{"compound": "Cu1 Ni3", "system": "(111)-oriented film, ~8 Å thick", "method": "DFT-PBEsol", "unit-cell edge length a [angstrom]": 4.929, "mean nearest-neighbour distance [angstrom]": 2.434, "thickness between the outermost atoms [angstrom]": 6.128}